Simulation summary

r2SCAN + T-matrix and Boltzmann transport gives a Na dopant on a Si site in 3C-SiC in #216 (charge state 0, 3 unpaired spins, defect concentration 1e20 cm⁻³) (remark: this method missed its lab check; leaves out scattering by the defect's spin or reorientation; the change in the bonds probably reaches beyond the atoms calculated) an average inverse relaxation time for phonon-defect scattering at 2 THz (mass term only) of 0.0022 ns⁻¹, an average inverse relaxation time for phonon-defect scattering at 3 THz (mass term only) of 0.012 ns⁻¹, an average inverse relaxation time for phonon-defect scattering at 4 THz (mass term only) of 0.040 ns⁻¹, an average inverse relaxation time for phonon-defect scattering at 6 THz (mass term only) of 0.25 ns⁻¹, an average inverse relaxation time for phonon-defect scattering at 8 THz (mass term only) of 1.3 ns⁻¹ and an average inverse relaxation time for phonon-defect scattering at 12 THz (mass term only) of 9.0 ns⁻¹.